When the elementary step Al(CH3)F2* + * → AlF2* + CH3* on Mo(110) is calculated with rev-vdW-DF2 (remark: this method missed its lab check; no saddle, as the path falls straight to the products), the peak energy of the proposed reaction pathway with respect to the adsorbed reactant is 0.04 eV and the maximum energy along the proposed reaction path, relative to the gas-phase reactant is -1.76 eV.

We ran rev-vdW-DF2 on the reaction Zn(Me-amd)(C2H5)* → Zn(C2H5)* + Me-amd* on Ir(111) (Me-amd: N,N'-dimethylacetamidinate) (remark: this method missed its lab check; no saddle was found on the path) and found that its peak energy of the proposed reaction pathway with respect to the adsorbed reactant is 0.09 eV and its maximum energy along the proposed reaction path, relative to the gas-phase reactant is -2.97 eV.